Crystal & Space group & Case & Method & Remark & Result & expt. \\
\hline
enargite-type Cu₃SbS₄ & - & Cu-site Ga (site 2 of 2), 1 in 12 & DFT-HSE06 & doubtful: the average over energy may be far from the value at the Fermi level itself, and can even change the other way & density of states N(E) averaged over approximately E_F ± 0.4 eV 0.019 states/eV per atom & - \\
orthorhombic Zr₄Co & Ibam, orthorhombic & - & HSE12s & - & calculated bandgap 0.00 eV & - \\
scheelite-type LuVO₄ & I4₁/a, tetragonal & vanadium-site La, 12.5% La & DD-RSH-CAM & - & net spin magnetisation per cell 2 μ_B & - \\
KAgF5 & C2/m & (100) surface, 4.2 Å film & mBEEF & - & density of states N(E) averaged over approximately E_F ± 0.2 eV 0.070 states/eV per atom & - \\
tetragonal La₂Zn₃InAl₄ & P4̄m2, tetragonal & neutral Al on the La site, 30-atom cell & DFT-r2SCAN & - & average outward movement of the atoms coordinating the defect site -0.067 Å; maximum host-atom displacement 2.000 Å & - \\
monoclinic AgAl & C2/m, monoclinic & - & DFT-HSE06 & - & calculated bandgap 0.00 eV & - \\
tetragonal SrCaCr₂O₈ & I4̄m2, tetragonal & (100) surface plane, 7.4 Å film & DFT-r2SCAN & - & electron affinity (EA) 4.68 eV & - \\
Ca2Nb2O7 & C2/m & (110) surface, 16.4 Å film & DFT-HSE06 & - & surface formation energy 0.69 J/m2 & - \\
rhombohedral MgZnGa₄O₈ & R3m, rhombohedral & - & DFT (LDA) & - & calculated maximum bandgap in the neighbourhood of the Fermi energy 2.176 eV; calculated gap between the highest occupied and lowest unoccupied levels 2.176 eV & Zn0.5Mg0.5Ga2O4 (alloy, spinel, Fd-3m): optical gap = 4.75 eV (single crystal, pseudo-direct, optical absorption) \\
cubic FeRhCoGa & F4̄3m, cubic & (110) surface plane, 4.1 Å film & DFT-HSE06 & - & density of states N(E) averaged over approximately E_F ± 0.2 eV 0.304 states/eV per atom; largest atomic spin magnetic moment 3.482 μ_B & - \\
Pd10Au2SbAs & I4/mmm & - & DFT-r2SCAN & - & V/N 16.6 A^3/atom & - \\
rhombohedral Ba₃WO₆ & R3̄, rhombohedral & - & r2SCAN+rVV10 & - & effective mass of electrons 1.02 m₀ & - \\
SrCu3Si2 & P63/mmc & (10-10) surface, 10.4 Å film & DFT-r2SCAN & - & surface formation energy 1.30 J/m2 & - \\
tetragonal NbV₄Pt₅ & P4/mmm, tetragonal & - & WC & - & density of states N(E) averaged over approximately E_F ± 0.4 eV 0.818 states/eV per atom & - \\
tetragonal CaPb & P4/mmm, tetragonal & (110) surface plane, 20.1 Å film & DFT-r2SCAN & - & calculated bandgap 0.00 eV & - \\
triclinic W₂TiMoTe₈ & P1, triclinic & neutral Te on the W site, 24-atom cell & SOGGA & - & density of states N(E) averaged over approximately E_F ± 0.4 eV 0.634 states/eV per atom & - \\
tetragonal SrMnSi & P4/nmm, tetragonal & (100) surface plane, 3.9 Å film & DFT-r2SCAN & - & density of states N(E) averaged over approximately E_F ± 0.2 eV 0.642 states/eV per atom; near-E_F spin polarization -25.34 %; largest atomic spin magnetic moment 3.170 μ_B & - \\
cubic Sr₂SiGeS₆ & Fm3̄m, cubic & - & MS2 & - & heat of formation -0.93 eV per atom & - \\
hexagonal ScAl₂ & P6/mmm, hexagonal & (112̄0) surface plane, 8.9 Å film & WC & - & WF 4.19 eV & - \\
Sc4Sb3Se & Pmm2 & Te substituting for Se, 1 in 4 & DFT-PBEsol & - & density of states N(E) averaged over approximately E_F ± 0.4 eV 0.401 states/eV per atom & - \\
monoclinic Fe₂PdNi₆ & C2/m, monoclinic & (001) surface plane, 21.4 Å film & DFT-r2SCAN & - & WF 4.41 eV & - \\
La2Rh2In & P4/mbm & Y substituting for La, 1 in 12 & r2SCAN+SOC & - & density of states N(E) averaged over approximately E_F ± 0.4 eV 0.604 states/eV per atom & - \\
lacunar spinel Nb₄GaS₈ & - & neutral Nb vacancy, 26-atom cell, from the pure elements & SevenNet-0 (machine-learned potential) & - & formation energy 2.92 eV & - \\
SrN & C2/m & (001) surface, 13.3 Å film & BEEF-vdW & - & calculated bandgap 0.00 eV & - \\